Crystal & Symmetry & Case & Method & Remark & Result \\
\hline
copper & Fm$\bar{3}$m & Mn_Cu-H_i pair, cell with 108 lattice sites, defect–defect distance 1.80 Å, 3 bridging host atoms, H 3-fold coordinated to Cu & r²SCAN & not checked against measurements & binding energy of the complex (positive if association is favoured) -0.180 eV \\
NiAl & Pm-3m & N-O pair (N off-centre on a vacant Ni site and O off-centre on a vacant Ni site), CsCl type structure, 108-site supercell, 4.30 Å apart, on lattice sites 4.96 Å apart, sharing no host neighbours, N beside 4 Al and 1 Ni, O beside 3 Al and 1 Ni & RPBE on rescaled r2SCAN geometries & not checked against measurements; may include binding to the vacancies beside the guests; the interaction reaches far, so further shells and periodic images may matter & binding energy of the complex (positive if association is favoured) 0.145 eV \\
single Al atom on free-standing graphene with a six-atom vacancy (one ring removed) whose 6 edge atoms are each terminated by one F & - & - & RPBE on r2SCAN+rVV10 geometries & the same calculation in r2SCAN+rVV10 missed its lab check; a lower state that displaces an atom of the sheet isn't counted & binding energy at the most stable site, relative to the free atom (positive = bound) 0.53 eV; lowest-energy-site energy with respect to an adatom on the pristine monolayer 0.12 eV \\
free-standing defect-free graphene with one W adatom, at 2% biaxial tensile strain & - & - & RPBE on r2SCAN+rVV10 geometries & the same calculation in r2SCAN+rVV10 missed its lab check & binding energy at the most stable site, relative to the free atom (positive = bound) 0.17 eV; energy at the top of the pass-through barrier, relative to the atom far from the sheet 4.79 eV \\
single Ag atom on freestanding GaSe monolayer with one Se vacancy in the top Se layer & - & - & rev-vdW-DF2 on r2SCAN+rVV10 geometries & the same calculation in r2SCAN+rVV10 missed its lab check & binding energy at the most stable site, relative to the free atom (positive = bound) 1.90 eV; energy at the top of the pass-through barrier, relative to the atom far from the sheet -0.31 eV; lowest-energy-site energy with respect to an adatom on the pristine monolayer -1.30 eV; energy difference between the penetration transition state and an adatom on the pristine sheet, positive if the transition state is higher 0.28 eV \\
one Bi adatom on free-standing monolayer 1T-PtSe$_{2}$ with one Pt vacancy & - & - & rev-vdW-DF2 on r2SCAN+rVV10 geometries & the same calculation in r2SCAN+rVV10 missed its lab check; a much deeper state that heals the lattice may be missing & binding energy at the most stable site, relative to the free atom (positive = bound) 3.36 eV; lowest-energy-site energy with respect to an adatom on the pristine monolayer -2.27 eV \\
one Ag adatom on unsupported graphene with a hexagonal hexavacancy, one whole carbon ring taken out & - & - & HSE06+rVV10 on r2SCAN+rVV10 geometries & the same calculation in r2SCAN+rVV10 missed its lab check & binding energy at the most stable site, relative to the free atom (positive = bound) 4.26 eV; lowest-energy-site energy with respect to an adatom on the pristine monolayer -4.08 eV \\
W (single atom) / free-standing 1L h-BN with divacancy & - & - & rev-vdW-DF2 on r2SCAN+rVV10 geometries & the same calculation in r2SCAN+rVV10 missed its lab check & binding energy at the most stable site, relative to the free atom (positive = bound) 9.30 eV; energy at the top of the pass-through barrier, relative to the atom far from the sheet -8.41 eV; lowest-energy-site energy with respect to an adatom on the pristine monolayer -8.96 eV; energy difference between the penetration transition state and an adatom on the pristine sheet, positive if the transition state is higher -8.06 eV \\
one Ru atom on free-standing monolayer 1H-WS2 with O in place of one S of the upper face & - & - & rev-vdW-DF2 on r2SCAN+rVV10 geometries & the same calculation in r2SCAN+rVV10 missed its lab check & binding energy at the most stable site, relative to the free atom (positive = bound) 2.87 eV; energy at the top of the pass-through barrier, relative to the atom far from the sheet 0.75 eV; lowest-energy-site energy with respect to an adatom on the pristine monolayer 0.00 eV; energy difference between the penetration transition state and an adatom on the pristine sheet, positive if the transition state is higher 3.63 eV \\
one Ru atom on a perfect hexagonal SiO$_{2}$ bilayer sheet without a substrate & - & - & HSE06+rVV10 on r2SCAN+rVV10 geometries & the same calculation in r2SCAN+rVV10 missed its lab check & binding energy at the most stable site, relative to the free atom (positive = bound) 0.05 eV; energy at the top of the pass-through barrier, relative to the atom far from the sheet 0.24 eV \\
one Ir atom on free-standing pristine monolayer h-BN, at 6% biaxial tension & - & - & rev-vdW-DF2 on r2SCAN+rVV10 geometries & the same calculation in r2SCAN+rVV10 missed its lab check & binding energy at the most stable site, relative to the free atom (positive = bound) 1.74 eV; energy at the top of the pass-through barrier, relative to the atom far from the sheet 0.56 eV \\
isolated Ir atom on suspended graphene with a 555-777 reconstructed double vacancy & - & - & rev-vdW-DF2 on r2SCAN+rVV10 geometries & the same calculation in r2SCAN+rVV10 missed its lab check & binding energy at the most stable site, relative to the free atom (positive = bound) 3.19 eV; energy at the top of the pass-through barrier, relative to the atom far from the sheet -1.36 eV; lowest-energy-site energy with respect to an adatom on the pristine monolayer -1.68 eV; energy difference between the penetration transition state and an adatom on the pristine sheet, positive if the transition state is higher 0.15 eV \\
one Al atom on free-standing monolayer 1H-WSe2 with two neighbouring empty Se columns & - & - & RPBE on r2SCAN+rVV10 geometries & the same calculation in r2SCAN+rVV10 missed its lab check & binding energy at the most stable site, relative to the free atom (positive = bound) 2.26 eV; energy at the top of the pass-through barrier, relative to the atom far from the sheet -1.57 eV; lowest-energy-site energy with respect to an adatom on the pristine monolayer -1.88 eV; energy difference between the penetration transition state and an adatom on the pristine sheet, positive if the transition state is higher -1.19 eV \\
one Zn atom on free-standing graphene with a Stone-Wales defect & - & - & r2SCAN+rVV10 & this method missed its lab check & binding energy at the most stable site, relative to the free atom (positive = bound) 0.18 eV; energy at the top of the pass-through barrier, relative to the atom far from the sheet 5.52 eV; ΔE at the most stable site vs. bulk Zn 1.50 eV; transition-state energy for passing through the sheet, relative to bulk Zn 7.20 eV; lowest-energy-site energy with respect to an adatom on the pristine monolayer -0.04 eV; energy difference between the penetration transition state and an adatom on the pristine sheet, positive if the transition state is higher 5.66 eV \\
one Ti atom on free-standing monolayer 1H-MoSe2 with one Mo vacancy & - & - & HSE06+rVV10 on r2SCAN+rVV10 geometries & the same calculation in r2SCAN+rVV10 missed its lab check & binding energy at the most stable site, relative to the free atom (positive = bound) 11.59 eV; lowest-energy-site energy with respect to an adatom on the pristine monolayer -9.73 eV \\
Cr adatom on free-standing 1H-WSe$_{2}$ monolayer with a W monovacancy & - & - & rev-vdW-DF2 on r2SCAN+rVV10 geometries & the same calculation in r2SCAN+rVV10 missed its lab check & binding energy at the most stable site, relative to the free atom (positive = bound) 9.25 eV; lowest-energy-site energy with respect to an adatom on the pristine monolayer -8.37 eV \\